Calculated properties

Formula; Space group; System; Functional; Remark; Result
reconstructed C54 TiSi2(001) slab with 15.3 O per nm² adsorbed; -; removal of one surface atom as Ti(g), 1.57 nm^2 surface supercell; r²SCAN+rVV10; "not checked against measurements; a rebuilt layer, which a real surface needn't reach; an upper bound"; energy required for removal at the least strongly held site found, any ligands being taken from the surface 6.94 eV
amorphous Ga-Zn oxide (Ga:Zn = 2:1); -; "O atom (of a hydroxyl; neighbours Ga at 1.88 Å (which has 4 O), Ga at 1.89 Å (4 O); H at 0.998 Å; 1.0 Å from the defect) at an O vacancy holding two H (charge +2; as one H on metal and a hydroxyl; the missing O was bonded to 2 Ga and 2 Zn; nearest metals Ga at 1.9 Å, Zn at 1.9 Å, Ga at 2.4 Å, Zn at 2.5 Å and Zn at 3.3 Å)"; r²SCAN; "not checked against measurements; a learned potential made the glass; without the cell's charged background, about 0.2 eV higher per unit of positive charge; with the core hole its sign may differ"; "initial-state oxygen 1s core-electron binding energy minus its mean value in the film without defects 1.26 eV; initial-state oxygen 1s core-electron binding energy minus that of the same atom without the defect 0.76 eV"
WSi2; I4/mmm, tetragonal; complex of one W atom on an Si site and one Si vacancy; PBEsol; "the same calculation in r2SCAN missed its lab check on diffusion in compounds; a lower path may exist"; migration barrier along c 3.16 eV
anatase TiO2 with 1 In for Ti and 1 interstitial H in 16 formula units; -; lowest arrangement found, stress-free, space group Pm, the ideal anatase cell's axes a ≤ b, single domain at 0 K and fixed strain; r²SCAN+rVV10 with PBEsol's Born charges and ε∞; "this method missed its lab check; the cell is polar, so this may be a frozen ferroelectric's response"; "lowest principal static k-value 25.9; intermediate principal component of the diagonalized static dielectric tensor 59.4; maximum static dielectric eigenvalue ε_max 99.3"
bare (111)-oriented copper surface; -; "surface Cu atom (bonded to 9 Cu, and to W of the adsorbate; 0.2 Å below the adsorbate-free surface's top heavy atom) beside intact adsorbed WCl5, θ = 1.14 nm⁻²"; r²SCAN on r²SCAN+rVV10 geometries; may be in another magnetic state; "net Bader charge of the copper atom in the ground state -0.14 e; final-state partial charge on Cu from Bader analysis, including the charge of the core hole 0.37 e"
Ru; P63/mmc; Mn-H pair (Mn on Ru's site and interstitial H), 96-site supercell, 1.91 Å apart, sharing 4 host neighbours, H beside 5 Ru; PBEsol on rescaled r²SCAN geometries; "not checked against measurements; the functionals find different magnetic states"; binding energy (positive for attraction) 0.113 eV
reaction Sc(cyclo[CCHCHCHCH])* → Sc* + cyclo[CCHCHCHCH]* on Sc/Si-terminated ScSi(010) (axes c < a < b); -; -; optB88-vdW//rev-vdW-DF2; this method puts whole depositions too far uphill; ΔE of reaction with adsorbates at infinite separation 1.35 eV
atomic hydrogen incorporated interstitially just below the Si-terminated (021) facet of ZrSi2; -; c < a < b setting, H coverage 1.6 nm⁻², lowest-energy site at depth 2.58–5.16 Å; rev-vdW-DF2; -; "height of the hydrogen atom over the uppermost atoms of the pristine surface -3.78 angstrom; d_min(H–Si) 1.66 angstrom; d_min(H–Zr) 2.07 angstrom; net Bader charge of H -0.62 e"
alpha-Ga2O3; -; nitrogen replacing oxygen (N_O), 1E20 defects/cm3 of charge +5, N shifted off its lattice site (interstitial-like, adjacent vacancy), phonon scattering by carriers not included; r²SCAN + T-matrix and Boltzmann transport; "this method missed its lab check on dopants that give free carriers; the defect's scattering is probably a little low"; "mean inverse phonon lifetime at 1.5 THz from defect-induced force-constant changes alone 19 ns⁻¹; mean inverse phonon lifetime at 2 THz from defect-induced force-constant changes alone 74 ns⁻¹; mean inverse phonon lifetime at 3 THz from defect-induced force-constant changes alone 410 ns⁻¹; mean inverse phonon lifetime at 4 THz from defect-induced force-constant changes alone 270 ns⁻¹; mean inverse phonon lifetime at 6 THz from defect-induced force-constant changes alone 260 ns⁻¹; mean inverse phonon lifetime at 8 THz from defect-induced force-constant changes alone 280 ns⁻¹"
a bilayer of MoSSe (Se-Mo-S from the bottom) on MoSSe (S-Mo-Se from the bottom) sliding from AbA BcB to AbA CaC stacking; -; under a vertical pressure of 8 GPa, sites lettered from the bottom, anions in capitals; optB86b-vdW; "not checked against measurements; sensitive to the choice of valence shells"; "energy per unit length of a shear soliton (FK model) 1.792 eV/nm; formation energy of a tensile domain wall within the FK model 2.877 eV/nm; FK-model width of a tensile domain boundary 3.16 nm"
reaction Al(C2H5)2(EtCp)* → Al(C2H5)(EtCp)* + C2H5* on Al-terminated Ni2Al3(10-11); -; -; rev-vdW-DF2; -; "stretched Al-C bond length in the TS geometry (bond breaking) 3.59 angstrom; ν‡ (magnitude of the imaginary frequency, fixed slab) 26 1/cm; net Bader charge of the adsorbate at the transition state -2.34 e; ZPE correction to the forward barrier -0.07 eV"
dissociative step Si2H6* → 2 SiH3* on the Si-terminated NiSi2(111) slab precovered to 15.6 Ni nm⁻²; -; cell cross-section 1.15 nm^2; harmonic transition-state theory on rev-vdW-DF2; "this method missed its lab check on clean surfaces' barriers; the surface itself rearranges; an adsorbate has partly split"; "log10 of the rate constant of the forward reaction in s⁻¹ at 200 °C 9.6; log10 of the rate constant of the forward reaction in s⁻¹ at 300 °C 10.3; log10 of the rate constant of the forward reaction in s⁻¹ at 400 °C 10.8"
bixbyite In2O3; Ia-3, cubic; bromine replacing oxygen (Br_O), charge +2, spin 1/2, about C1 symmetry, nucleus: Br with 1 O at 2.36 Å and 4 In at 2.48 to 2.97 Å, part of the defect, 2.36 Å from the atom with the most spin; r²SCAN on HSE06 geometries; -; "⁷⁹Br quadrupole coupling χ = eQV_zz/h 175 MHz; atomic spin population (Voronoi partitioning) 0.215 electrons"
interfacial diffusion of Ta at the Cu(111)/β-Si3N4(0001) coincidence interface; -; lattices matched 9:1 by surface cells, in-plane rotation 0°, Si3N4 lattice strained to fit by -0.3% and -0.3%; RPBE; "the same calculation in r2SCAN missed its lab check; an idealized interface"; "activation energy Q for diffusion parallel to [-101], incl. any defect formation 1.38 eV; activation energy Q for diffusion parallel to [1-21], incl. any defect formation 1.38 eV; activation energy difference relative to bulk diffusion, along the easiest direction -0.38 eV; activation enthalpy of s·δ·D_gb relative to volume diffusion, lowest-energy direction -1.15 eV"
Ge(111), with one H on each top Ge atom; -; "etch step (*Ge)2GeF2 + HCl(g) → (*Ge)GeClF2 + *GeH (HCl breaking the Ge-Ge back bond; once the site has reacted with 1 HF), 1.25 nm² cell"; transition-state theory on RPBE//r²SCAN+rVV10; r2SCAN+rVV10 missed its lab check on barriers; "log10 reaction rate (s⁻¹ per free site, from gas, 1 Torr, 25 °C) -26.9; log10 reaction rate (s⁻¹ per free site, from gas, 1 Torr, 250 °C) -14.2; log10 reaction rate (s⁻¹ per free site, from gas, 1 Torr, 600 °C) -7.2"
gaseous GaMe3(thf); -; name: trimethyl(tetrahydrofuran)gallium; B2GP-PLYP-D3(BJ)//ωB97X-D3(BJ); not checked against measurements; "IP_vert 8.69 eV; adiabatic ionization energy (AIE) 7.51 eV"
polar orthorhombic HfO2 (space group 29) with cation-site Na at 6.25% and compensating O vacancies on 4.69% of the O sublattice; -; σ = 0, Hf30Na2O61 SQS (one configuration), monodomain, direction 1 = longest axis, direction 3 = +P defined from the fluorite structure; r²SCAN+rVV10; not checked against measurements; "piezoelectric tensor component d31 6.0 pm/V; piezoelectric tensor component d32 -4.8 pm/V; piezoelectric tensor component d15 4.1 pm/V; piezoelectric tensor component d24 12.0 pm/V"
reaction Ir(EtCp)(chd)* + O* → Ir(cyclo[C(CHCH3)CHCHCHCH])(chd)* + OH* on Ir(111) precovered with 5.0 O per nm²; -; 1.61 nm² cell, chd: 1,3-cyclohexadiene; r²SCAN+rVV10//rev-vdW-DF2; "the same calculation in rev-vdW-DF2 missed its lab check on clean surfaces' barriers; the clean surface's cell may differ in width"; ΔE_TS relative to the clean surface (gas-phase reference for both) 0.09 eV
zinc-blende GaP; F-43m; P on Ga's site, charge -1, spin 1/2, about C3v symmetry, nucleus: Ga with 4 P at 2.35 to 2.36 Å, 6.93 Å from the atom with the most spin, mean of 3 alike; PBEsol on HSE06 geometries; "rough, as it's sensitive to the k-mesh; the isotropic part lacks core polarization"; "gallium-69 contact hyperfine constant 27.8 MHz; dipolar hyperfine coupling T(⁶⁹Ga) (A∥ = A_iso + 2T) 1.16 MHz"
monoclinic ZrO2; P21/c; Ga on Zr's site next to Sc on Zr's site, charge -1, spin 1/2, about C1 symmetry, nucleus: O with 1 Ga at 2.11 Å, 1 Zr at 2.28 Å and 1 Sc at 2.29 Å, with the most spin; r²SCAN on HSE06 geometries; "this charge is never the stable one; in a test radical the isotropic part was over 25% off the all-electron value"; "isotropic hyperfine interaction with the oxygen-17 nucleus -97.7 MHz; electron–nuclear dipolar coupling constant T for ¹⁷O (A∥ = A_iso + 2T) -123 MHz"
otherwise H-saturated Si(110) surface; -; band of the bend of GeH bonded to Ge and two Si (2 modes per cell) at the reacting site before the step Br* + H* → HBr(g) (at two bonded surface atoms (Ge-Br and Ge-H)), supercell cross-section 1.3 nm²; PBEsol; "not checked against measurements; rough, from few k-points"; integrated IR absorption intensity per cell, summed over both in-plane polarisations 490 km/mol
gaseous Mo(NMe2)3; -; name: tris(dimethylamido)molybdenum; binary-encounter-Bethe (BEB) theory on Hartree-Fock orbitals with an ωB97M-V threshold; not checked against measurements; total electron-impact ionization cross section at 10 eV 0.779 Å²
Ni at the coincidence boundary between Ru (0001) and 3C-SiC (111) terminated by Si; -; substitutional on Ru (1.2 Å from the interface plane, one solute per 0.76 nm²), 4:3 commensurate cells, misorientation 30°, SiC strains 1.4% and 1.4%; r²SCAN; "not checked against measurements; an idealized interface, with no sites tried inside the SiC"; solute segregation energy, referenced to a substitutional site in bulk Ru (negative values favour segregation) -0.56 eV
amorphous In-Zn mixed oxide with a molar In-to-Zn ratio of 1:2; -; "O atom (neighbours Zn at 1.98 Å (which has 4 O), Zn at 1.99 Å (4 O), Zn at 2.00 Å (4 O), In at 2.08 Å (5 O); 2.38 Å from the defect) at an O vacancy (charge +2; the missing O was bonded to 2 In and 2 Zn; nearest metals In at 2.4 Å, Zn at 2.5 Å, Zn at 2.7 Å, In at 2.8 Å and Zn at 2.9 Å)"; HSE06 ΔSCF on r²SCAN geometries; "not checked against measurements; a learned potential made the glass; includes a lasting rearrangement of the glass; without the cell's charged background, about 0.2 eV higher per unit of positive charge"; O 1s binding energy relative to the average for oxygen in the defect-free film 0.15 eV